DFT results

When triclinic C10H12Cl2AgN4O2 in P-1 (at 1.5 GPa) is calculated with HSE06+D3(BJ), the volume is 9.7 Å³ per atom.

When monoclinic Cu2 Mg1 S1 Se3 Si1 in Cm (ε_biax = -1.6% in the (001) plane) is calculated with DD-r2SCANH, the computed band gap is 2.51 eV.

We ran DD-r2SCANH on dolomite CaMgC2O6 (-0.8% strain applied along the [11-20] axis) and found that its computed smallest direct gap is 10.29 eV.

When rhombohedral Ag1 Mg4 Pd2 Rh1 in R-3m (ε_biax = +3% in the (11-20) plane) is calculated with GGA-PBEsol, the computed band gap is 0.00 eV.

When monoclinic Mn1 O8 Ta3 in Cm (with the lattice vectors of V3MnO8) is calculated with r²SCAN, the magnetic moment is 0.33 μB per atom.

When tetragonal Pd1 Si2 Ti1 in P4/mmm (ε_biax = -1% in the (001) plane) is calculated with r²SCAN, the volume is 13.9 Å³ per atom.

When trigonal Pt2 S8 V1 Zr1 in P3m1 is calculated with HSE06+D3(BJ), the largest spin moment on one atom is 1.251 μB.

We ran GGA-PBEsol on MgCd4Zn3Te8 in P3m1 and found that its volume is 31.7 Å³ per atom.